ωB97M-V//ωB97X-D3(BJ) run on reaction NiCl₂(OH₂)(g) → NiCl(OH₂)(g) + Cl(g) (remark: not checked against measurements) finished: bond dissociation energy at 0 K = 3.37 eV
PBE0-D3(BJ)//ωB97X-D3(BJ) run on the gas-phase dissociation NiCl(NH2) → Ni(NH2) + Cl (remark: not checked against measurements) finished: bond dissociation energy at 0 K = 4.28 eV